| formula | space group | case | functional | result |
|---|---|---|---|---|
| FeAgF₅ | C2/c | - | r2SCAN+U | ΔEf -2.06 eV/atom |
| AlNi₄Si₃ | R3 | - | r2SCAN meta-GGA | density 6.39 g/cc; ΔE vs. competing phases 39 meV/atom; atomization energy per atom 5.02 eV/atom |
| Bi₄Zn₃NiSc | R3m | - | r2SCAN+rVV10 | ΔEf 0.00 eV/atom |
| Mn7C | C2/m | - | r2SCAN meta-GGA | density 6.37 g/cc; ΔE vs. competing phases 35 meV/atom; atomization energy per atom 3.79 eV/atom; density of states at the Fermi energy 0.70 per eV per atom |
| SnMo2O7 | P21/c | - | r2SCAN+rVV10 | volume per atom 11.7 Å^3/atom |
| Hf₂ScO₆ | P6̄2m | - | r2SCAN meta-GGA | largest local moment 0.18 Bohr magnetons; saturation magnetic polarisation Js 0.13 T; unsigned degree of spin polarisation at EF 94 %; energy of the lowest non-ferromagnetic order relative to the ferromagnetic state 6 meV per magnetic atom |
| Bi₂TlK₂F₁₀ | P2₁/c | - | r2SCAN meta-GGA | ΔEf -2.61 eV/atom |
| Sr2CrOsO6 | R-3 | (01-18) surface | r2SCAN+U | ionisation energy 4.44 eV |